Simulation summary

PbZn₃SSe₃ (P3m1), cell parameters taken from CdZn₃SSe₃ by GGA-PBEsol -> lowest optical phonon at the zone centre (negative if imaginary) -29.91 cm⁻¹
Sr₆ZrO₈ (Fm3̄m), under uniaxial strain of +4.5% in the [111] direction by r²SCAN -> energy relative to the unstrained cell 15.60 meV/atom, uniaxial stress, positive in tension 6.492 GPa
wurtzite BAs (P63mc), +0.5% biaxial strain in the (10-10) plane by GFN1-xTB (tight binding) -> calculated smallest direct gap 2.547 eV; vs expt.: unstrained BAs (F-43m): smallest direct gap 4.12 eV (298 K, ellipsometry)
PdNiSn₄ (P4/mmm), cell parameters taken from PdAuSn₄ by GGA-PBEsol -> resistivity times mean free path, ρλ (along c) 14.87 10⁻¹⁶ Ω m²